First-principles data

amorphous ternary oxide containing indium and zinc in a mole ratio of 1 to 2, Zn atom (bonded to 4 O at 1.95 to 2.07 Å) (the higher in coupling of 2 such), melt-quench model no. 6, without defects by HSE06 on r2SCAN geometries (remark: such values missed their lab check; a learned potential made the glass) -> quadrupole coupling C_Q of ⁶⁷Zn 15.9 MHz